Within r²SCAN+rVV10, TiGaSe3 in #11 is found to have a Ti quadrupolar coupling constant C_Q (absolute value) of 9.36 MHz and a position of the highest-frequency peak in the titanium NQR spectrum of 1.83 MHz. Within r²SCAN+rVV10, Sc2Gd2BI5 in #12 is found to have a Sc quadrupolar coupling constant C_Q (absolute value) of 14.7 MHz, a position of the highest-frequency peak in the scandium NQR spectrum of 3.07 MHz, an EFG tensor eigenvalue V_zz for B of -0.44 ×10²¹ V/m², a quadrupole asymmetry parameter for boron of 0.54, a B quadrupolar coupling constant C_Q (absolute value) of 0.430 MHz and a position of the highest-frequency peak in the boron NQR spectrum of 0.225 MHz. VMnCa2O6 in #11 was studied in r²SCAN+U, where its V quadrupolar coupling constant C_Q (absolute value) equals 7.62 MHz and its position of the highest-frequency peak in the vanadium NQR spectrum equals 1.62 MHz. Zn5PdMg2 in #139 was studied in DFT (r2SCAN), where its Pd quadrupolar coupling constant C_Q (absolute value) equals 17.0 MHz and its position of the highest-frequency peak in the palladium NQR spectrum equals 5.11 MHz. Within DFT (r2SCAN), La3ZnAlS7 in P63 is found to have a Zn quadrupolar coupling constant C_Q (absolute value) of 47.7 MHz, a position of the highest-frequency peak in the zinc NQR spectrum of 14.3 MHz, an EFG tensor eigenvalue V_zz for Al of -0.42 ×10²¹ V/m², a quadrupole asymmetry parameter for aluminum of 0.00, an Al quadrupolar coupling constant C_Q (absolute value) of 1.49 MHz and a position of the highest-frequency peak in the aluminum NQR spectrum of 0.448 MHz. Within r²SCAN+U, ZrCrCeO6 in #102 is found to have a Zr quadrupolar coupling constant C_Q (absolute value) of 31.6 MHz and a position of the highest-frequency peak in the zirconium NQR spectrum of 9.44 MHz. MoBr2Cl in #59 was studied in r²SCAN+U+rVV10, where its Cl quadrupolar coupling constant C_Q (absolute value) equals 25.5 MHz and its position of the highest-frequency peak in the chlorine NQR spectrum equals 12.7 MHz. Within r²SCAN+rVV10, YCaCsCl6 in #149 is found to have a Ca quadrupolar coupling constant C_Q (absolute value) of 0.172 MHz, a position of the highest-frequency peak in the calcium NQR spectrum of 0.037 MHz, an EFG tensor eigenvalue V_zz for Y of -0.51 ×10²¹ V/m², a quadrupole asymmetry parameter for yttrium of 0.00, an EFG tensor eigenvalue V_zz for Cl of 2.76 ×10²¹ V/m² and a quadrupole asymmetry parameter for chlorine of 0.96. Ni3Mn2As in #166 was studied in DFT (r2SCAN), where its Ni quadrupolar coupling constant C_Q (absolute value) equals 11.1 MHz, its position of the highest-frequency peak in the nickel NQR spectrum equals 6.06 MHz, its EFG tensor eigenvalue V_zz for As equals -7.77 ×10²¹ V/m², its quadrupole asymmetry parameter for arsenic equals 0.00, its As quadrupolar coupling constant C_Q (absolute value) equals 58.5 MHz and its position of the highest-frequency peak in the arsenic NQR spectrum equals 29.2 MHz. Within DFT (r2SCAN), GaAu6Ca in #123 is found to have a Ga quadrupolar coupling constant C_Q (absolute value) of 12.5 MHz and a position of the highest-frequency peak in the gallium NQR spectrum of 6.24 MHz. Within r²SCAN+rVV10, Ca2Sr3P3 in #193 is found to have a Ca quadrupolar coupling constant C_Q (absolute value) of 0.322 MHz, a position of the highest-frequency peak in the calcium NQR spectrum of 0.069 MHz, an EFG tensor eigenvalue V_zz for P of -3.00 ×10²¹ V/m² and a quadrupole asymmetry parameter for phosphorus of 0.05. Cs2IBr7 in #139 was studied in r²SCAN+rVV10, where its I quadrupolar coupling constant C_Q (absolute value) equals 2284 MHz and its position of the highest-frequency peak in the iodine NQR spectrum equals 685 MHz. Within DFT (r2SCAN), In3Ni2Ca in #63 is found to have a Ni quadrupolar coupling constant C_Q (absolute value) of 4.02 MHz and a position of the highest-frequency peak in the nickel NQR spectrum of 2.01 MHz. Within DFT (r2SCAN), IrMg2Ge2 in #127 is found to have a Ge quadrupolar coupling constant C_Q (absolute value) of 42.4 MHz and a position of the highest-frequency peak in the germanium NQR spectrum of 6.77 MHz. Within DFT (r2SCAN), Hf2MgC in #194 is found to have a Hf quadrupolar coupling constant C_Q (absolute value) of 1159 MHz, a position of the highest-frequency peak in the hafnium NQR spectrum of 248 MHz, an EFG tensor eigenvalue V_zz for C of 0.26 ×10²¹ V/m² and a quadrupole asymmetry parameter for carbon of 0.00. AcLiAsH in #129 was studied in DFT (r2SCAN), where its H quadrupolar coupling constant C_Q (absolute value) equals 0.0012 MHz and its position of the highest-frequency peak in the hydrogen NQR spectrum equals 0.0009 MHz.